{"formula": "BaGa₂Ir", "sg": "P6₃/mmc, #194", "xc": "SevenNet-l3i5 (machine-learned potential)", "remark": "without LO-TO splitting", "highest phonon wavenumber at q = 0 (without LO–TO splitting) [cm-1]": 175}
{"formula": "Fe₅NbV₄", "sg": "P4/mmm, #123", "xc": "r²SCAN", "remark": "doubtful; without LO-TO splitting", "highest phonon wavenumber at q = 0 (without LO–TO splitting) [cm-1]": 299}